Calculated properties

## Sc<sub>4</sub>AsP<sub>2</sub>Se (space group P4/mmm, tetragonal)
MACE-MPA-0 (machine-learned potential) results
E<sub>form</sub>: -1.54 eV per atom